Calculated properties

Calculations on Cs3RbS2 (space group #115) (at 1.5 GPa) with DFT (LDA) yield a calculated smallest direct gap of 1.828 eV. Calculations on ZrTi5Ga2N2 (space group #38) with DFT-PBEsol (remark: without LO-TO splitting) yield a top optical phonon of 591 cm-1.